Computed values

1. InGa2Al2P5 (I-4m2, No. 119): GFN1-xTB (tight binding) elastic constant C44 45.98 GPa, ν (Hill average) 0.286, Vickers hardness HV from an empirical formula 5.385 GPa, polycrystalline longitudinal sound velocity 5.917 km/s, transverse acoustic velocity vT in polycrystalline form 3.241 km/s, Debye temperature from elastic constants 380.3 K